| formula | system | method | remark | result |
|---|---|---|---|---|
| phosphosilicate glass (P/Si molar ratio 0.125, simulated as Si32P4O74) | reaction P=O + NH3 → P(NH2)-OH of one molecule with one P=O bond, avg. over 3 typical bond sites | r²SCAN+rVV10 | this method missed its lab check on reaction energies; the glass is a bond-switching model | reaction energy relative to the gas-phase molecule and the pristine glass (negative = exothermic) 0.58 eV |
| reaction cyclo[C(CH2CH3)CH2CH2CHCH]* → EtCpH* + H* on Ni/Si-terminated NiSi(111) | EtCpH: 1-ethylcyclopentadiene | RPBE//rev-vdW-DF2 | not checked against measurements | reaction energy at infinite separation of the adsorbed species 0.25 eV |
| splitting of SiF2CH3* into CH3* and SiF2* on the TaSi2(10-12) surface with silicon as the outermost layer | - | rev-vdW-DF2 | not checked against measurements | reaction energy at infinite separation of the adsorbed species 0.11 eV |
| bare (110) face of tungsten | reaction PhPO3H2 → C6H6O3P* + H* (by C-H scission; PhPO3H2 = phenylphosphonic acid), 1.13 nm² supercell | RPBE//r²SCAN+rVV10 | not checked against measurements | ΔE, separated reactants → adsorbed products -1.66 eV |
| Al(CH3)2Cl2(a) → Al(CH3)2Cl(a) + Cl(a) on the Al-terminated (110) face of Al3Ti | - | RPBE//rev-vdW-DF2 | this method puts whole depositions too far uphill; an adsorbate has partly split | reaction energy at infinite separation of the adsorbed species 0.37 eV |
| Mo(110) at a terrace loading of 8.0 F/nm² | etch step *MoOF + *F → MoOF2(g) (the Mo is an adatom, and takes F from the terrace), 1.12 nm² surface cell | rev-vdW-DF2//r²SCAN+rVV10 | not checked against measurements; other bonds change too; the open-shell product is less sure | ΔE_rxn including desorption of the products 4.16 eV; desorption energy (E_des) of the gas-phase product 3.67 eV; energy cost of releasing the gaseous product from its lowest adsorbed form found 3.86 eV |
| amorphous HfO2 with 6.7 OH/nm² | reaction MoCl5 → MoCl4* + Cl* at a full inhibitor layer of acetylacetone (enol) (bound by Hacac + OH* → C5H7O2* + H2O; 3.3 per nm²), less one molecule per cell,, 1.19 nm² supercell | HSE06-D3(BJ)//r²SCAN+rVV10 | not checked against measurements; one patch of a glass that a learned potential made; other bonds change too | ΔE, separated reactants → adsorbed products -2.20 eV |
| Si(110) at 1 ML H coverage (one H on every top-layer Si) | reaction Si-H* + SnCl4 → Si-SnCl3* + HCl, 1.25 nm² supercell | HSE06-D3(BJ)//r²SCAN+rVV10 | not checked against measurements | ΔE, separated reactants → adsorbed products -0.61 eV; reaction energy including product desorption, relative to the separated reactants -0.33 eV; product desorption energy 0.28 eV |
| reaction Al(Me-amd)* → Al* + Me-amd* on Ru(10-11) | Me-amd: N,N'-dimethylacetamidinate | RPBE//rev-vdW-DF2 | this method puts whole depositions too far uphill | reaction energy at infinite separation of the adsorbed species -0.15 eV |
| amorphous Al2O3 with 7.2 OH/nm² | reaction [C2H5S]* + MoCl5 → Cl* + [C2H5S]MoCl4 at a full inhibitor layer of ethanethiol (bound by EtSH + OH* → C2H5S* + H2O; 4.5 per nm²), less one molecule per cell,, 1.11 nm² supercell | rev-vdW-DF2//r²SCAN+rVV10 | not checked against measurements; one patch of a glass that a learned potential made; the slab has a lower form | reaction energy including product desorption, relative to the separated reactants -0.81 eV |
| TaNF3* → TaF3* + N* on ε-TaN(10-11) (N-terminated) | - | r²SCAN+rVV10//rev-vdW-DF2 | this method puts whole depositions too far uphill | reaction energy at infinite separation of the adsorbed species 0.95 eV |
| C2* → 2 C* on the Al/Sc-terminated Al3Sc(111) surface | - | r²SCAN+rVV10//rev-vdW-DF2 | not checked against measurements; the surface itself rearranges; an adsorbed atom has sunk below the surface | reaction energy at infinite separation of the adsorbed species -0.44 eV |
| β-Si3N4(0001) (θ_F = 6.0 nm⁻², θ_NH = 6.0 nm⁻²) | etch step (*N)SiF3 + *Si-F → *N-*Si + SiF4(g), where the two that stay were already bonded before the step (SiF4 leaving, with a neighbour's F; once the site has reacted with 2 HF), 1.50 nm² surface cell | ωB97M-V//r²SCAN+rVV10 with a CCSD(T) cluster correction | r2SCAN+rVV10 missed its lab check on desorption | ΔE_rxn including desorption of the products 3.18 eV |
| loss of one H atom from adsorbed SiH4 to the Ir(111) surface, leaving SiH3* and H*, at a silicon precoverage of 7.8 atoms per nm² | surface cell area 1.03 nm² | optB88-vdW//rev-vdW-DF2 | not checked against measurements | reaction energy at infinite separation of the adsorbed species -0.93 eV |
| reaction RuH(PF3)2* → Ru(PF3)2* + H* on Ru/Si-terminated CsCl-type RuSi(110) | - | optB88-vdW//rev-vdW-DF2 | this method puts whole depositions too far uphill | reaction energy at infinite separation of the adsorbed species 0.25 eV |
| reaction Rh(acac)(CO)2* → Rh(acac)(CO)* + CO* on Rh(111) | acac: acetylacetonate | rev-vdW-DF2 | this method puts whole depositions too far uphill | reaction energy at infinite separation of the adsorbed species -0.12 eV |
| amorphous Si28B24N54C8H10 cell representing SiBCN with 8 at.% H | reaction Si-N + NH3 → Si-NH2 + H-N of one molecule with one Si-N bond, avg. over 3 typical bond sites | r²SCAN+rVV10 | this method missed its lab check on reaction energies; the glass is a bond-switching model; this glass's gap and easiest reactions may be those of defects; many such bonds gave no path; at some sites the attacked bond doesn't fully break; at some sites the search may have missed a lower form | reaction energy relative to the gas-phase molecule and the pristine glass (negative = exothermic) 2.68 eV |
| bare (111) face of copper | reaction triazole → C2H2N3* + H* (by C-H scission; triazole = 1,2,4-triazole), 0.88 nm² supercell | rev-vdW-DF2//r²SCAN+rVV10 | not checked against measurements | ΔE, separated reactants → adsorbed products -0.47 eV |
| clean Si(001)-2×1, strained by +3.0% in its plane, with its top layer of P | reaction 2 P (top layer) → P2(g) + a dimer vacancy (desorption of a group V dimer) at the two atoms of one dimer (bare P and bare P), 2.51 nm² cell | HSE06-D3(BJ)//r²SCAN+rVV10 | not checked against measurements; for the first to leave a perfect terrace | energy change of reaction, final state = separated products 5.33 eV |
| CHCC* → CH* + C2* on Co(0001) | - | RPBE//rev-vdW-DF2 | not checked against measurements | reaction energy at infinite separation of the adsorbed species 0.17 eV |
| TiF4* + AlI2* ⟶ AlFI2* + TiF3* step at the Al-terminated γ-TiAl (110) slab | - | rev-vdW-DF2 | this method puts whole depositions too far uphill | reaction energy at infinite separation of the adsorbed species 0.54 eV |
| bare (111) face of platinum | reaction Mo(cht)(CO)3 → C10H7MoO3* + H* (by C-H scission; Mo(cht)(CO)3 = tricarbonyl(cycloheptatriene)molybdenum), 1.07 nm² supercell | optB88-vdW//r²SCAN+rVV10 | not checked against measurements; its electronic state is in doubt | ΔE, separated reactants → adsorbed products -2.81 eV |
| CH3NH(a) → CH3N(a) + H(a) on the Si-terminated (110) face of Mo5Si3 | - | optB88-vdW//rev-vdW-DF2 | not checked against measurements | reaction energy at infinite separation of the adsorbed species -0.33 eV |
| reaction SiO* → O* + Si* on Si-terminated NbSi2(10-12) | - | r²SCAN+rVV10//rev-vdW-DF2 | not checked against measurements; the surface itself rearranges | reaction energy at infinite separation of the adsorbed species -0.44 eV |